Computed values

1. hydrogenated amorphous silicon, with 10% H (modelled as H12Si108), reaction Si-H + H2O → Si-OH + H2 of one molecule with one Si-H bond, at one 1.5 Å bond picked as typical, with the attacked Si bonded to 2 H and 2 Si, and the leaving H to 1 Si, with the molecule beside it, before it reacts: r²SCAN+rVV10 (remark: a learned potential made the glass) distance from the attacked Si to the leaving H 1.50 Å, distance from the attacked Si to the molecule's O 3.27 Å, distance from the molecule's O to the transferred H 0.97 Å, distance from the leaving H to the transferred H 1.73 Å
2. hydrogenated amorphous silicon carbon nitride (SiCN:H) with 39 at.% H (model composition Si₃₆N₂₂C₂₈H₅₄), reaction Si-H + CH3OH → Si-OCH3 + H2 of one molecule with one Si-H bond, at one 1.49 Å bond picked for a low product, with the attacked Si bonded to 1 H, 1 N and 2 C, and the leaving H to 1 Si, with the molecule beside it, before it reacts: r²SCAN+rVV10 (remark: the glass is a bond-switching model) distance from the attacked Si to the leaving H 1.49 Å, distance from the attacked Si to the molecule's O 4.19 Å, distance from the molecule's O to the transferred H 0.97 Å, distance from the leaving H to the transferred H 2.90 Å
3. non-crystalline SiC hydrogenated to 42 at.% H (cell formula Si₄₀C₄₄H₆₀), reaction Si-H + H2 → Si-H + H2 of one molecule with one Si-H bond, at one 1.48 Å bond picked as typical, with the attacked Si bonded to H at 1.48, C at 1.85, C at 1.87 and C at 1.89 Å, and the leaving H to 1 Si, with the molecule beside it, before it reacts: r²SCAN+rVV10 (remark: the glass is a bond-switching model) distance from the attacked Si to the leaving H 1.48 Å, distance from the attacked Si to the molecule's attacking H 4.01 Å, distance from the molecule's attacking H to the transferred H 0.75 Å, distance from the leaving H to the transferred H 3.65 Å
4. hydrogenated amorphous silicon carbonitride (SiCN:H) with 21% H (modelled as Si46N32C26H28), reaction Si-H + H2O → Si-OH + H2 of one molecule with one Si-H bond, at one 1.49 Å bond picked for a low transition state, with the attacked Si bonded to 1 H, 1 N and 2 C, and the leaving H to 1 Si, with the molecule beside it, before it reacts: r²SCAN+rVV10 (remark: the glass is a bond-switching model) distance from the attacked Si to the leaving H 1.49 Å, distance from the attacked Si to the molecule's O 5.19 Å, distance from the molecule's O to the transferred H 0.97 Å, distance from the leaving H to the transferred H 3.72 Å
5. amorphous SiN:H network in which H makes up 20% of the atoms (Si₄₄N₆₂H₂₆ cell), reaction Si-H + H2O → Si-OH + H2 of one molecule with one Si-H bond, at one 1.47 Å bond picked as typical, with the attacked Si bonded to 1 H and 3 N, and the leaving H to 1 Si, with the molecule beside it, before it reacts: r²SCAN+rVV10 (remark: the glass is a bond-switching model) distance from the attacked Si to the leaving H 1.47 Å, distance from the attacked Si to the molecule's O 3.45 Å, distance from the molecule's O to the transferred H 0.98 Å, distance from the leaving H to the transferred H 3.57 Å